First-principles data

formula	symmetry	case	functional	result
SnHf3	Pm-3n	on the lattice of Nb3Sn	WC	DOS near EF (about ±0.2 eV) 1.079 states/eV per atom
SnCl3Br	Pmn2_1	at 1 GPa	TASK	electron effective mass m* 1.45 m_0
ordered Sn0.5Si0.5Pb7	R3m	-	r2SCAN	DOS near EF (about ±0.4 eV) 0.269 states/eV per atom
TaHf2Se3Te3	P3m1	-	rev-vdW-DF2	formation enthalpy -0.88 eV per atom